Computed values

Q: What does SCAN give for hexagonal Nb3CN2 (P6322, no. 182)?
A: The electronic density of states near the Fermi level (within about 0.4 eV) is 0.326 states/eV per atom.

Q: What does DFT (PBEsol) give for neutral v_Ta in monoclinic Hf2TaNbC4 (P2/m, no. 10) (pure-element reservoirs, 32-atom supercell)?
A: The energy of formation is 6.9 eV.

Q: What does DFT-LDA give for tetragonal Sc2ZnPb (P4/mmm, no. 123)?
A: The electronic density of states near the Fermi level (within about 0.2 eV) is 0.646 states/eV per atom and the avg. Fermi velocity vF is 3.112 10⁵ m/s.

Q: What does DFT (PBEsol) give for neutral v_N (next to 2 Al and 2 Ga) in monoclinic InGa3Al2N6 (Cm, no. 8) (pure-element reservoirs, 36-atom supercell)?
A: The energy of formation is 4.5 eV.

Task: estimate the PET-OMat-S+D3(BJ) (machine-learned potential) result for trigonal TiPBr (P3m1, no. 156).
Answer: Voigt–Reuss–Hill shear modulus 23.23 GPa, isotropic Young's modulus in the Voigt–Reuss–Hill (VRH) scheme 57.32 GPa, elastic stiffness coefficient c11 104.8 GPa, elastic stiffness coefficient c12 25.16 GPa, elastic stiffness coefficient c13 10.77 GPa and elastic stiffness coefficient c33 47.69 GPa

Q: What does hybrid DFT (HSE06) give for 3R-MoS2 (R3m)?
A: The calculated VBM–CBM gap is 1.3 eV.

Q: What does SevenNet-0 (machine-learned potential) give for hexagonal ReRu3(0001) (P63/mmc, no. 194) (film thickness 4.3 Å)?
A: The surface energy γ is 2.2 J m-2.

Task: estimate the LAK result for cubic TiCoBi(1 1 0) (F-43m, no. 216) (film thickness 8.4 Å) (remark: doubtful: it includes the strain energy of another functional's geometry).
Answer: surface energy γ 1.3 J m-2

Task: estimate the DFT (PBEsol) result for neutral v_In (site 2 of 3) in triclinic ordered In0.75Ga0.25P (P1, no. 1) (32-atom supercell) (remark: doubtful).
Answer: total spin magnetic moment of the cell 0.358 μB and highest spin magnetic moment among all atomic sites 0.064 μB

Q: What does DFT (PBEsol) give for a neutral Si vacancy (site 6 of 7) in GeSi11 (Pmm2) (24-atom cell) (remark: doubtful)?
A: The total spin magnetic moment of the cell is 0.173 μB and the highest spin magnetic moment among all atomic sites is 0.017 μB.

Task: estimate the DFT (r2SCAN) result for C_B in AlB2-type HfB2 (P6/mmm, no. 191) (sublattice concentration 1/16).
Answer: unit-cell parameter a 3.114 Å, unit cell dimension c 3.490 Å, average nearest-neighbor distance at the 3-coordinate dopant site 1.775 Å and change in cell volume per atom -0.911 %

Task: estimate the DFT (PBE) result for the (010) surface of Mn2V2O7 (C2/m) (12.8 Å film).
Answer: highest spin magnetic moment among all atomic sites 4.563 μB

Task: estimate the DFT (PBEsol) result for cubic ordered Sr0.25Ca0.75Se (Pm-3m, no. 221).
Answer: ω_max(Γ) of the simulation cell 187.9 cm-1 and energy of mixing ΔE_mix (reference states: SrSe and CaSe, both in space group Fm-3m) 20.62 meV/atom

Task: estimate the HSE06@PBE result for trigonal ordered CdSe0.5Te0.5 (P3m1, no. 156).
Answer: calculated minimum direct band gap 0.828 eV

Task: estimate the DFT (PBEsol) result for As_S in tetragonal ordered PbS0.5Se0.5 (P4/mmm, no. 123) (25% As doping).
Answer: unit-cell parameter a 4.243 Å, unit cell dimension c 5.993 Å, average nearest-neighbor distance at the 6-coordinate dopant site 2.988 Å and change in cell volume per atom -0.473 %

Task: estimate the PET-OMAD-S (machine-learned potential) result for the (100) surface of Ru3Ir (Imm2) (5.4 Å film).
Answer: surface energy γ 3.7 J m-2